First-principles data

| Compound | Space group | System | Method | Remark | E_form [eV per atom] |
|---|---|---|---|---|---|
| Nb5TiC6 | C2/m, No. 12 | - | PET-OMat-S (machine-learned potential) | - | -0.60 |
| SrSbS2I | P21/m, No. 11 | - | DFT (r2SCAN) | - | -1.30 |
| Sr2LaLuF10 | C2, No. 5 | - | DFT-PBEsol | - | -4.03 |
| Pt2Ni3Pd3Ge4Si4 | I4mm, No. 107 | - | DFT-PBEsol | - | -0.47 |
| Pt2Pd4In | C2/m, No. 12 | - | DFT (r2SCAN) | - | -0.31 |
| V2TaMoS8 | Imm2, No. 44 | - | rev-vdW-DF2 | - | -1.07 |
| Au4Cu4Ge | I4/mmm, No. 139 | - | r2SCAN+SOC | doubtful: it includes the strain energy of another functional's geometry | 0.05 |
| ordered Hf0.5Zr0.5S1.5Se0.5 | C2/m, No. 12 | ultrathin sheet, layer number N = 1 | r2SCAN+D3(BJ) | - | -1.72 |
| Ti2W2CN | I-4m2, No. 119 | - | PET-OMAD-S (machine-learned potential) | - | -0.68 |
| LaAg2Zn2 | I4/mmm, No. 139 | - | DFT (r2SCAN) | - | -0.26 |
| RhCu5 | P4/mmm | - | DFT (r2SCAN) | - | 0.04 |
| SnSi3C | R3m | - | DFT (r2SCAN) | - | 0.46 |